Calculated properties

Calculations on the (110) face of CoInIrSc (space group F$\bar{4}$3m) (4.4 Å film) with DFT-r2SCAN yield a magnetic moment of 0.36 μ_B/atom.

Calculations on SnF3 (space group Fm-3m) with PET-MAD-S 1.6 (machine-learned potential) yield an average volume per atom of 20.9 Å^3/atom.

With DFT-HSE06, we obtain for a neutral v$_{Zn}$ center (site 1 of 2) in CdHgSe$_3$Zn (space group P1) (24-atom cell, from the pure elements) (remark: doubtful: it includes the strain energy of another functional's geometry) a formation energy E$_f$ of 4.03 eV.

With DFT-r2SCAN, we obtain for TiTa2 (space group I4/mmm) an electronic density of states near the Fermi level (within about 0.4 eV) of 1.556 states/eV per atom.

With HSE03, we obtain for IrNi$_5$ (space group P$\bar{6}$2m) a magnetic moment of 0.82 μ_B/atom.

Calculations on a neutral Cu$_{i}$ center in Br$_2$CdI$_2$Pb (space group C2/m) (36-atom cell, from the pure elements) with HSE06+D3(BJ) (remark: doubtful: it includes the strain energy of another functional's geometry) yield a formation energy E$_f$ of 2.32 eV.

With DFT-HSE06, we obtain for a neutral W vacancy (next to 1 Nb and 7 Ta) in Ta5NbW6 (space group Immm) (24-atom cell, from the pure elements) (remark: doubtful: it includes the strain energy of another functional's geometry) a formation energy E$_f$ of 3.59 eV.

Calculations on a neutral Sb$_{i}$ center in AsK$_2$Pb$_2$Sb (space group P3m1) (24-atom cell, from the pure elements) with DFT-PBEsol yield a formation energy E$_f$ of 1.48 eV.